DFT results

| Crystal | Symmetry | Case | Method | Remark | Electron work function [eV] |
|---|---|---|---|---|---|
| NiHfAs2 | - | (001) film, about 13 Å thick (on the ordered crystal's own axes), with Bi for the outermost As | r²SCAN | - | 4.14 |
| Pd5V2(100) surface | C2/c | d_slab = 12.1 Å | HSE | doubtful | 4.18 |
| CuPtNb | - | (11-20) slab, approx. thickness 9 Å, Li instead of the outermost Cu | r²SCAN | - | 4.33 |
| AlY(001) surface | Cmcm | d_slab = 6.6 Å | HSE | - | 3.46 |